We ran r²SCAN on La$_{3}$Mg$_{2}$Al (P$\bar{3}$m1, #164) and found that its incompressibility is 38 GPa.
When ScZnIn (P6$_{3}$/mmc, #194) is calculated with r²SCAN, the orbital-resolved DOS at E$_{F}$ for Sc 3d (eV⁻¹ per Sc atom) is 1.11, the orbital-resolved DOS at E$_{F}$ for Zn 3d (eV⁻¹ per Zn atom) is 0.014, the orbital-resolved DOS at E$_{F}$ for In 5s (eV⁻¹ per In atom) is 0.009 and the orbital-resolved DOS at E$_{F}$ for In 5p (eV⁻¹ per In atom) is 0.29.
We ran r²SCAN on NiRh$_{2}$Ir (P4mm, #99) and found that its spectral position of the reflectivity minimum is 390 nm and its minimum reflectance of the dip is 69 %.
When Ag$_{2}$GaBO$_{4}$ (I$\bar{4}$, #82) is calculated with r²SCAN + spin-orbit coupling, the valence-band spin splitting Δ$_{v}$ is 42 meV and the conduction-band spin splitting Δ$_{c}$ is 0.00 meV.